Computed values

optB86b-vdW predicts that NbAg4 in I4/m has a density of states within about 0.2 eV of the Fermi energy of 1.011 states/eV per atom.
SCAN+rVV10 gives PdPtScZn in I-4m2 a density of states within about 0.2 eV of the Fermi energy of 0.302 states/eV per atom and an average vF of 6.912 10⁵ m/s.
GGA-PBEsol gives MgNiPt2 in Cmmm (+4.5% shear strain between [010] and [100]) a density of states within about 0.2 eV of the Fermi energy of 0.986 states/eV per atom, an average vF of 3.558 10⁵ m/s, a largest local magnetic moment (spin contribution) of 0.000 μB, an energy relative to the unstrained structure of 9.739 meV atom⁻¹, a shear stress of 5.013 GPa and a DOS spin polarization near EF of -7.92 %.
vdW-DF-cx predicts that AlIr2YZr in I-4m2 (+2.4% uniaxial strain along [001], other dimensions held) has a density of states within about 0.2 eV of the Fermi energy of 0.715 states/eV per atom, an energy relative to the unstrained structure of 8.214 meV atom⁻¹ and a tension-positive uniaxial stress of 5.454 GPa.
r²SCAN predicts that AgTa2W2 in I4/mmm (on the lattice of Ta2W2Ru) has a density of states within about 0.2 eV of the Fermi energy of 0.724 states/eV per atom, a directionally averaged bare plasma frequency of 4.121 eV, a ħω_p,ab of 4.519 eV, an intraband plasma frequency ωp (E ∥ c) of 3.180 eV, an orientation-averaged ρλ product of 11.50 10⁻¹⁶ Ω m² and a resistivity–mean free path product in the basal plane of 9.781 10⁻¹⁶ Ω m².
HSE06+D3(BJ) predicts that TaSe2 in R-3m (+2% biaxial strain in the (0001) plane) has a density of states within about 0.2 eV of the Fermi energy of 0.455 states/eV per atom, an average vF of 5.987 10⁵ m/s, an energy relative to the unstrained structure of 8.676 meV atom⁻¹ and a mean in-plane normal stress in the tension-positive convention of 3.367 GPa.
LAK predicts that Co2CuSi2 in P4/mbm has a density of states within about 0.2 eV of the Fermi energy of 0.294 states/eV per atom.
HSE12 gives MnNi5P in P4/mmm a density of states within about 0.2 eV of the Fermi energy of 0.242 states/eV per atom, a DOS spin polarization near EF of -10.82 % and a largest local magnetic moment (spin contribution) of 4.195 μB.
GGA-PBEsol gives Cu2Mo3 in I4/mmm a density of states within about 0.2 eV of the Fermi energy of 0.849 states/eV per atom, a Voigt–Reuss–Hill shear modulus of 82.91 GPa, a modulus of elasticity (Hill average) of 221.7 GPa, a single-crystal elastic constant C11 of 311.4 GPa, a single-crystal elastic constant C12 of 193.1 GPa and a single-crystal elastic constant C13 of 175.3 GPa.
DFT-LDA predicts that Al2CuW3 in P2/m (on the lattice of Ti3CuAl2) has a density of states within about 0.2 eV of the Fermi energy of 0.680 states/eV per atom.
WC gives Sc2AuGa3 in P3m1 a density of states within about 0.2 eV of the Fermi energy of 0.265 states/eV per atom.
DFT-LDA predicts that In2BNAs2 in P3m1 has a density of states within about 0.2 eV of the Fermi energy of 0.133 states/eV per atom.